Calculated properties

DD-PBE0 on HSE06 geometries predicts that a nearest-neighbor H_i–N_i pair in baddeleyite-type hafnium dioxide (charge -1, spin 1/2, about C1 symmetry, nucleus: Hf with 7 O at 2.05 to 2.36 Å and 1 N at 2.32 Å, 2.32 Å from the atom with the most spin) (remark: this charge is never the stable one; the isotropic part lacks core polarization) has an isotropic ¹⁷⁷Hf hyperfine coupling a of 37.1 MHz and an axial ¹⁷⁷Hf hyperfine coupling b (A∥ = a + 2b) of 4.82 MHz.